First-principles data

AgNbZrLi (space group Pmm2, #25), -1% biaxial strain parallel to (100); DFT (PBE); atomic volume 18.0 Å³ per atom
ordered Mg0.125Zn0.875O (space group R3m, #160), -1% biaxial strain parallel to (10-10); PET-OMAD-S (machine-learned potential); atomic volume 11.7 Å³ per atom
CdSn3O4 (space group C2/m, #12); rev-vdW-DF2; atomic volume 16.5 Å³ per atom
Nb3TaSi3Ge (space group Pm, #6), -1.2% uniaxial strain parallel to [001]; DFT (PBEsol); atomic volume 16.0 Å³ per atom
NiBiO3 (space group P4mm, #99); MACE-MPA-0 (machine-learned potential); atomic volume 12.2 Å³ per atom
ordered Sn0.2Si0.3Ge0.5 (space group R3m, #160), -4.5% uniaxial strain parallel to [1-100]; GFN1-xTB (tight binding); atomic volume 24.7 Å³ per atom
Sc2AlBi3 (space group P-6m2); DFT (PBEsol); atomic volume 26.6 Å³ per atom
Ti2Ru3RhAl2 (space group P4/mmm); DFT (PBEsol); atomic volume 13.8 Å³ per atom